Simulation summary

Pb3S2Se (Immm) by DFT-PBE (remark: doubtful: it includes the strain energy of another functional's geometry) → formation enthalpy -0.54 eV/atom
indium aluminum phosphide In5AlP6 (P-4m2) by DFT-PBEsol → mean atomic volume 24.5 Å3/atom